Computed values

* titanium monophosphide (space group I4$_{1}$md): SOGGA11 mean atomic volume 16 Å³ per atom
* Ti$_{2}$Pd$_{2}$AlSb (space group Ama2), P = 2.5 GPa: r²SCAN0 theoretical electronic band gap 1.7 eV